DFT results

GGA-PBEsol run on CaPdPtGe2 (space group P4/nmm), (100) surface, 4.3 Å film (remark: doubtful) finished: density of states within about 0.2 eV of the Fermi energy = 0.453 states/eV per atom
HSE run on YSc3Al4O12 (space group Pm) finished: G_H = 127.6 GPa, E_Hill = 321.7 GPa, mixing energy relative to ScAlO3 and YAlO3 in the Pnma structure = 12.57 meV/atom, Poisson's ratio (Voigt–Reuss–Hill average) = 0.261, longitudinal sound speed in the polycrystalline material = 9.275 km/s, transverse wave speed c_T in a polycrystalline solid = 5.277 km/s